Calculated properties

gaseous BCl2(OMe), name: dichloro(methoxy)borane by binary-encounter-Bethe (BEB) theory on Hartree-Fock orbitals with an ωB97M-V threshold (remark: not checked against measurements) => total electron impact ionisation cross-section at 100 eV 11.2 Å², total electron impact ionisation cross-section at 200 eV 8.98 Å², total electron impact ionisation cross-section at 500 eV 5.30 Å², total electron impact ionisation cross-section at 1000 eV 3.22 Å²
gaseous RhF3, name: rhodium trifluoride by binary-encounter-Bethe (BEB) theory on Hartree-Fock orbitals with an ωB97M-V threshold (remark: not checked against measurements; Hartree-Fock's electronic state may differ from DFT's) => total electron impact ionisation cross-section at 100 eV 6.76 Å², total electron impact ionisation cross-section at 200 eV 6.34 Å², total electron impact ionisation cross-section at 500 eV 4.27 Å², total electron impact ionisation cross-section at 1000 eV 2.74 Å²